Computed values

| Compound | Symmetry | System | experimental value | Method | Remark | Surface energy [J/m2] |
|---|---|---|---|---|---|---|
| SrMg₂Cu₂Sn₂ intermetallic | #166 | (112̄0)-oriented surface, 11.2 Å thick film | - | HSE | doubtful: it includes the strain energy of another functional's geometry | 0.83 |
| BaHfAu₂Ga₂ intermetallic | #187 | (112̄0)-oriented surface, 8.9 Å thick film | - | HSE | doubtful: it includes the strain energy of another functional's geometry | 1.23 |
| Nb₄NiInC₂ (niobium nickel indium carbide) | #187 | (112̄0)-oriented surface, 7.8 Å thick film | - | r2SCAN+rVV10 | - | 2.71 |
| RbHS | #160 | (112̄0)-oriented surface, 7.7 Å thick film | - | r²SCAN | - | 0.21 |
| NbRhAl₂ intermetallic | #123 | (110)-oriented surface, 10.4 Å thick film | - | GGA-PBEsol | - | 2.11 |
| RhCu₂In intermetallic | #119 | (100)-oriented surface, 7.8 Å thick film | - | DFT-LDA | doubtful: it includes the strain energy of another functional's geometry | 1.99 |
| orthorhombic Ti₃Sn | - | (110)-oriented surface, 15.0 Å thick film | - | r²SCAN | - | 1.66 |
| RbKZn₂P₂ (rubidium potassium zinc phosphide) | #164 | (112̄0)-oriented surface, 8.1 Å thick film | - | MACE-MPA-0+D3(BJ) (machine-learned potential) | - | 0.70 |
| Cu₃Sn₂Bi intermetallic | #194 | (101̄0)-oriented surface, 7.3 Å thick film | - | HSE | doubtful: it includes the strain energy of another functional's geometry | 0.57 |
| WTiSi₂C₄ | #156 | (112̄0)-oriented surface, 6.3 Å thick film | - | N12 | doubtful: it includes the strain energy of another functional's geometry | 2.06 |
| FePt₂Ni₈ intermetallic | #12 | (100)-oriented surface, 18.5 Å thick film | - | HSE | doubtful: it includes the strain energy of another functional's geometry | 1.67 |
| Co₃Ni₂ intermetallic | #166 | (101̄1)-oriented surface, 8.5 Å thick film | - | GAM | doubtful: it includes the strain energy of another functional's geometry | 2.52 |
| In₃Ga₂P₄Sb | #160 | (112̄0)-oriented surface, 4.1 Å thick film | - | GGA-PBEsol | - | 0.45 |
| Y₂InN (yttrium indium nitride) | #63 | (001)-oriented surface, 4.8 Å thick film | - | HSE | doubtful: it includes the strain energy of another functional's geometry | 0.98 |
| ordered In₀.₆Al₀.₄P | #5 | (100)-oriented surface, 18.1 Å thick film | - | MS0 | doubtful: it includes the strain energy of another functional's geometry | 1.63 |
| Pb3Zn2S5 | C2/m | (010) surface, 8.2 Å film | - | r²SCAN | - | 0.20 |
| ordered RuGe₀.₂₅Si₀.₇₅ | #123 | (110)-oriented surface, 8.3 Å thick film | - | r²SCAN | - | 1.59 |
| Ca2MgAg3 | P-3m1 | (10-10) surface, 13.0 Å film | - | r²SCAN | - | 0.77 |
| MgIrAgIn intermetallic | #216 | (110)-oriented surface, 6.8 Å thick film | - | r2SCAN+SOC | doubtful: it includes the strain energy of another functional's geometry | 1.10 |
| InAl₄P₃Sb₂ | #160 | (112̄0)-oriented surface, 8.2 Å thick film | - | GGA-PBEsol | - | 0.63 |
| SrMgAg intermetallic | #62 | (100)-oriented surface, 7.7 Å thick film | - | DFT-LDA | doubtful: it includes the strain energy of another functional's geometry | 0.74 |
| InSn intermetallic | #141 | (110)-oriented surface, 6.9 Å thick film | - | DFT-LDA | doubtful: it includes the strain energy of another functional's geometry | 0.49 |
| Ni | Fm-3m | (110) surface, 6.1 Å film | Ni (Fm-3m): mean surface energy = 2.28 J/m² (crystal-vapor) | EAM (force field) | - | 2.05 |
| InAl₂ intermetallic | #164 | (112̄0)-oriented surface, 7.5 Å thick film | - | WC | doubtful: it includes the strain energy of another functional's geometry | 0.60 |